Q: What does rev-vdW-DF2 give for an ordered monolayer of the thiol C12H26S (R-SH → RS* + ½ H2, R = dodecyl) on bare θ-TaN(0001), ending in Ta (5.38 molecules/nm², 2 per cell)?
A: The N_gauche in the tails is 0 per cell, the average number of bonds to the surface is 3 per molecule and the average adsorbate–substrate bond length d(S–Ta) is 2.51 angstrom.

Q: What does DFT (r2SCAN) give for a free-standing 0.44 nm thick (10-10) film of Pt2Al3 (P-3m1) (4 atomic layers, both faces Al-terminated, 300 K, current along [0001]) (remark: not checked against measurements; very sensitive to the Fermi level)?
A: The width-normalised ballistic conductance for a chemical potential shift of -0.2 eV is 0.657 G₀/nm, the width-normalised ballistic conductance for a chemical potential shift of -0.1 eV is 0.453 G₀/nm, the width-normalised ballistic conductance for a chemical potential shift of +0.1 eV is 0.849 G₀/nm and the width-normalised ballistic conductance for a chemical potential shift of +0.2 eV is 0.823 G₀/nm.

Task: estimate the PBEsol on HSE06 geometries result for the sulfur–tantalum complex (SO–TaHf) in monoclinic hafnium oxide (No. 14) (charge -1, spin 1, on the O site with 3 Hf at a mean 2.08 Å, about C1 symmetry, nucleus: S with 1 Ta at 2.33 Å, 3 Hf at 2.37 to 3.07 Å and 1 O at 2.68 Å, part of the defect, 2.33 Å from the atom with the most spin).
Answer: e²Qq/h of ³³S -7.17 MHz and spin-up minus spin-down electron count in the atom's Voronoi cell 0.065 electrons

Task: estimate the transition-state theory on r2SCAN+rVV10 result for a single Cu adatom on the Al(111) surface whose outermost layer is one-quarter Ta (remark: not checked against measurements; the adatom is metastable, as it's lower once it enters or rearranges the surface; the added element's arrangement is assumed).
Answer: adatom hop rate per path along the easy diffusion direction at 25 °C 4e+07 s⁻¹, adatom hop rate per path along the easy diffusion direction at 100 °C 3.4e+08 s⁻¹, adatom hop rate per path along the easy diffusion direction at 250 °C 4e+09 s⁻¹ and adatom hop rate per path along the easy diffusion direction at 400 °C 1.5e+10 s⁻¹

Task: estimate the LDA on PBEsol geometries result for antisite disorder in Al2Ti (Cmmm) (long-range order parameter -0.01, where 1 is ordered and 0 random, begun with parallel moments) (remark: relaxed without spin).
Answer: DOS at EF 0.76 states/(eV atom) and ΔE per atom with respect to the ideal crystal 0.217 eV/atom

Q: What does LAK with a full core hole on r2SCAN geometries give for an O atom (neighbours Zn at 1.90 Å (which has 3 O), In at 2.05 Å (5 O), Zn at 2.09 Å (4 O)) in In-Ga-Zn oxide (amorphous, 2:2:1 metal atomic ratio) (quenched sample no. 7, free of defects, convolved with a 1 eV broadening function, energies calibrated on the observed peak of ZnO) (remark: such values missed their lab check; a learned potential made the glass)?
A: The O K-edge absorption onset at a cross section of 0.25 Mb is 530.94 eV, the centre of gravity of the oxygen K-edge X-ray absorption spectrum over 528–548 eV is 538.24 eV, the E_peak (O K-edge XAS, peak 1 of 4) is 532.8 eV, the E_peak (O K-edge XAS, 2nd of 4 peaks) is 536.5 eV, the position of the 3rd of 4 oxygen K-edge X-ray absorption peaks is 539.0 eV and the position of the 4th of 4 absorption peaks at the O K edge is 545.4 eV.

Q: What does LAK on r2SCAN geometries give for an In atom (bonded to 6 O; 3.81 Å from the defect) at interstitial H (charge -1; as H on metal; nearest metals In at 1.8 Å, In at 2.0 Å, Ga at 2.4 Å, Ga at 3.3 Å and Ga at 3.6 Å) in amorphous indium-gallium oxide (2:1 In:Ga) (remark: such values missed their lab check, which had only other elements; a learned potential made the glass; usually not the lowest form at this charge)?
A: The C_Q(¹¹⁵In) is 186 MHz.

Task: estimate the r2SCAN on r2SCAN+rVV10 geometries result for intact adsorbed SiPh(OMe)3 on bare Mo(110) (coverage 0.65 per nm²).
Answer: Φ (with adsorbate) 3.35 eV

Task: estimate the RPBE//rev-vdW-DF2 result for the reaction Rh(EtCp)(cod)* → Rh(EtCp)* + cod* on Rh(111) precovered with 10.2 H per nm² (1.57 nm² cell, cod: 1,5-cyclooctadiene) (remark: DFT didn't follow the whole path; the reactant is unbound in this method, so this means little).
Answer: ETS − EIS, with the adsorbed reactant as initial state 1.88 eV

Task: estimate the PBEsol ΔSCF on r2SCAN+rVV10 geometries result for a Si atom (in SiH3; bonded to 3 H, and to 4 Cu of the surface; one of 2 alike) of reacted Si2H6 (split into 2 × SiH3 (on Cu)) on Cu(100) (clean surface) (coverage 0.99 × 10¹⁴ cm⁻²) (remark: its lab check passed, but had no case like this; other products may be lower).
Answer: EB(Si 2p3/2) (EF = 0, calibrated to one experimental line) 100.03 eV

Task: estimate the rev-vdW-DF2//r2SCAN+rVV10 result for the XeF2 + clean bixbyite In2O3(111) system (coverage 0.56 per nm², reacted: split into XeF (on O) and F (on In), 1 Xe-F bond opened) (remark: not checked against measurements; other products may be lower).
Answer: reactive chemisorption energy, gas-phase reference (negative = exothermic) -1.84 eV

Task: estimate the r2SCAN on r2SCAN+rVV10 geometries result for a free-standing (001) slab of monoclinic (P21/c) Hf0.5Zr0.5O2 with 6 cation layers (layer-ordered Hf/Zr, (2×1) surface cell, no adsorbates, 2 Ga on Hf sites with 1 O vacancy per 53 Å² cell, dopants in the middle layers) (remark: not checked against measurements; the doped film is only metastable; its sign can depend on which middle layer the dopants took).
Answer: vacuum-level offset relative to its undoped value (high-E_vac face minus low-E_vac face, labelled prior to doping) -0.24 eV

Q: What does r2SCAN+rVV10//rev-vdW-DF2 give for the reaction Ni(dmap)2* → Ni(dmap)* + dmap* on Al-terminated Ni2Al3(10-11) (dmap: 1-dimethylamino-2-propoxide) (remark: this method puts whole depositions too far uphill)?
A: The reaction energy for separately adsorbed reactants and products is -0.83 eV.

Q: What does DD-PBE0 on HSE06 geometries give for the arsenic–manganese complex (AsN–MnGa) in gallium nitride (charge 0, spin 2, about C3v symmetry, nucleus: Ga with 4 N at 1.92 to 1.96 Å, 3.26 Å from the atom with the most spin, mean of 6 alike) (remark: the isotropic part lacks core polarization)?
A: The gallium-69 contact hyperfine constant is 17.9 MHz and the Ga-69 dipolar hyperfine constant A_dip (A∥ = A_iso + 2A_dip) is 1.06 MHz.

Task: estimate the hybrid DFT (HSE06) result for F on O's site in wurtzite BeO (P63mc) (net spin 0 μB at charge +1 and 1 μB at charge 0) (remark: one charge is never the lowest (negative U); the carrier changes its orbital on the way; from an extrapolated curve; such barriers missed their lab check, and real ones can be far lower).
Answer: Marcus electron-capture barrier, q = +1 0.11 eV

Task: estimate the hybrid DFT (HSE06) result for Zr on Al's site in InAl3P4 (P-43m) (an ordered alloy) (remark: a further charge may be stable; this method missed its lab check).
Answer: maximum stable charge state 1 e and lowest charge state that is stable 0.00 e

Q: What does HISS give for V_O in a-In-Ga-Sn-O (In:Ga:Sn = 1:1:1) (site mean) (remark: a learned potential made the glass; leaves out levels buried in the valence band, so may be too shallow; some of its traps are shallow in r2SCAN, and may ionise in a larger cell)?
A: The occupied KS defect level relative to the CBM, charge state 0 is -1.82 eV.

Q: What does DFT (r2SCAN) give for the 16 O atoms (those within 4 Å of the defect) at an O vacancy with one H 2.6 Å away (charge -1; as H on metal; the missing O was bonded to 2 In and 2 Zn; the metals nearest to the vacant site are In at 1.6 Å, In at 2.0 Å, Zn at 2.2 Å, Zn at 2.3 Å and Ga at 3.4 Å) in amorphous InGaZnO4 of low density (5.24 g/cm³) (remark: not checked against measurements; a learned potential made the glass; metals trap two of the electrons, and in HSE06 such forms are almost never as stable as charge +1; without the cell's charged background, about 0.2 eV higher per unit of positive charge)?
A: The initial-state contribution to the mean oxygen 1s binding-energy shift from the same atoms in the absence of the defect is -0.11 eV.

Q: What does rev-vdW-DF2 give for Ir(acac) adsorbed on Ir(100) (acac: acetylacetonate) (remark: this method missed its lab check)?
A: The reaction energy to form it from solid iridium and gaseous CH4, H2O and H2 is 4.33 eV.

Task: estimate the DFT (PBEsol) result for polar o-phase HfO2 (Pca21, No. 29) with S at an anion-site fraction of 3.12% (crossing pathway (O through the cation planes, via Pbcm), uniform ferroelectric switching in a Hf32O62S2 supercell at zero stress) (remark: not checked against measurements).
Answer: transition-state energy for polarization switching, relative to the initial polar state 121.4 meV per formula unit, energy of the switched state relative to the initial state, with the dopant sites unchanged 0.1 meV per formula unit and spontaneous polarization Ps (half the switched charge along c) 61.0 μC cm⁻²

Task: estimate the CCSD(T)//ωB97X-D3(BJ) result for the gas-phase dissociative electron attachment e⁻ + PGMEA → CH3OCH2CH(CH3)OCO + CH3⁻ (parent molecule: 1-methoxy-2-propyl acetate) (remark: not checked against measurements).
Answer: thermodynamic threshold energy at 0 K 3.94 eV

Q: What does harmonic transition-state theory on RPBE//rev-vdW-DF2 give for the dissociation of adsorbed CH3C(O)CC(CH3)O into adsorbed CH3CCC(CH3)O and O on the Co/Si-terminated CoSi2(110) surface (remark: the surface itself rearranges)?
A: The log₁₀ of the forward rate constant kf (s⁻¹) at 200 °C is 8.6, the log₁₀ of the forward rate constant kf (s⁻¹) at 300 °C is 9.4 and the log₁₀ of the forward rate constant kf (s⁻¹) at 400 °C is 10.0.

Q: What does binary-encounter-Bethe (BEB) theory on Hartree-Fock orbitals with an ωB97M-V threshold give for gaseous NH2F (name: fluoroamine) (remark: this method missed its lab check)?
A: The maximum total electron ionization cross section σ_max is 3.55 Å².

Q: What does ωB97M-V//ωB97X-D3(BJ) give for the reactant complex of the gas-phase ligand exchange Rh(EtCp)(chd) + AlCl3 → Rh(chd)Cl + Al(EtCp)Cl2 (singlet; chd: 1,3-cyclohexadiene) (remark: not checked against measurements)?
A: The ΔH_298 with respect to the isolated reactants is -84.8 kJ mol⁻¹.